Q: What does r2SCAN give for HfMn3Zn8 in #156?
A: The density of states within about 0.4 eV of the Fermi energy is 0.448 states/eV per atom, the degree of spin polarisation around EF is -49.93 % and the largest atomic spin magnetic moment is 3.873 Bohr magnetons.

Task: estimate the LDA result for In4Al2N3As3 in #156.
Answer: density of states within about 0.4 eV of the Fermi energy 0.121 states/eV per atom

Task: estimate the rev-vdW-DF2 result for NbPtS2TeSe in #1 (P1 ordered phase, 60% dissimilar pairs).
Answer: density of states within about 0.4 eV of the Fermi energy 0.506 states/eV per atom and energy difference ΔE with respect to the P1 arrangement having 80% dissimilar-atom pairs 1.431 meV per atom

Q: What does HSE06 give for IrRuNi4Al6 in #107?
A: The density of states within about 0.4 eV of the Fermi energy is 0.239 states/eV per atom.

Q: What does BEEF-vdW give for La2RhPdB2N2 in #115?
A: The density of states within about 0.4 eV of the Fermi energy is 0.335 states/eV per atom.

Q: What does r²SCAN+rVV10 give for HfMo3Se2Te6 in P3m1?
A: The density of states within about 0.4 eV of the Fermi energy is 0.205 states/eV per atom.

Q: What does PBEsol+D3(BJ) give for N2Te3O in Cc?
A: The density of states within about 0.4 eV of the Fermi energy is 0.220 states/eV per atom.

Task: estimate the HISS result for Co7Ni5 in Pmm2 (+3% uniaxial strain along [001], other dimensions held).
Answer: density of states within about 0.4 eV of the Fermi energy 0.260 states/eV per atom, degree of spin polarisation around EF -18.43 % and largest atomic spin magnetic moment 2.312 Bohr magnetons

Q: What does PBEsol give for HfV2N3 in P21/m?
A: The density of states within about 0.4 eV of the Fermi energy is 0.495 states/eV per atom, the Voigt–Reuss–Hill shear modulus is 138.9 GPa, the Hill-averaged Young's modulus is 358.2 GPa, the Poisson's ratio (Hill) is 0.290, the longitudinal sound speed in the polycrystalline material is 7.093 km/s and the transverse acoustic velocity vT in polycrystalline form is 3.858 km/s.

Task: estimate the HSE12+SOC result for Hf3Zr6Ti3Fe2Se4 in #157 (at 3 GPa).
Answer: density of states within about 0.4 eV of the Fermi energy 0.411 states/eV per atom

Q: What does PBEsol give for SnTiSe4 in P-42c (at 4.5 GPa)?
A: The density of states within about 0.4 eV of the Fermi energy is 0.231 states/eV per atom.

Task: estimate the HSE06 result for MgCd2Y3Au2Ag in Amm2 (Amm2 order with 33% unlike pairs).
Answer: density of states within about 0.4 eV of the Fermi energy 0.564 states/eV per atom

Task: estimate the optB88-vdW result for ZrMn6AlIn3Sn2 in P-6m2 (spins ferromagnetic).
Answer: density of states within about 0.4 eV of the Fermi energy 0.933 states/eV per atom, degree of spin polarisation around EF 3.25 % and largest atomic spin magnetic moment 2.114 Bohr magnetons

Task: estimate the WC result for TiCuAu in #191.
Answer: density of states within about 0.4 eV of the Fermi energy 0.749 states/eV per atom

Q: What does r2SCAN give for Sc3GaN2 in #194?
A: The density of states within about 0.4 eV of the Fermi energy is 0.285 states/eV per atom.

Q: What does r²SCAN+D3(BJ) give for TaW3S4Se4 in #44 ((010) in-plane biaxial strain of -2.4%)?
A: The density of states within about 0.4 eV of the Fermi energy is 0.303 states/eV per atom, the total energy per atom referenced to zero strain is 19.42 meV per atom and the mean in-plane normal stress in the tension-positive convention is -6.635 GPa.

Q: What does r2SCAN give for PbNb6S16 in Amm2 (at 2 GPa)?
A: The density of states within about 0.4 eV of the Fermi energy is 0.266 states/eV per atom.

Q: What does r²SCAN+rVV10 give for La2PdPtGa4Al8 in #139?
A: The density of states within about 0.4 eV of the Fermi energy is 0.204 states/eV per atom.

Q: What does PBEsol give for CuRh2S4 in #227 (at the lattice parameters of CuRh2Se4)?
A: The density of states within about 0.4 eV of the Fermi energy is 0.635 states/eV per atom.

Task: estimate the LDA result for ScTi2B6 in #191.
Answer: density of states within about 0.4 eV of the Fermi energy 0.203 states/eV per atom

Task: estimate the HSE06 result for Zr2RuSi3 in #194.
Answer: density of states within about 0.4 eV of the Fermi energy 0.444 states/eV per atom, Voigt–Reuss–Hill shear modulus 103.7 GPa, Hill-averaged Young's modulus 263.0 GPa, C11 303.4 GPa, C12 119.0 GPa and C13 122.3 GPa

Task: estimate the SCAN result for Zr4Pt7Ge6 in #229.
Answer: density of states within about 0.4 eV of the Fermi energy 0.707 states/eV per atom

Q: What does HSE06 give for Ag2InSbSe4 in Cccm?
A: The density of states within about 0.4 eV of the Fermi energy is 0.146 states/eV per atom.

Task: estimate the rev-vdW-DF2 result for CrCu2 in I4/mmm.
Answer: density of states within about 0.4 eV of the Fermi energy 0.661 states/eV per atom and largest atomic spin magnetic moment 3.030 Bohr magnetons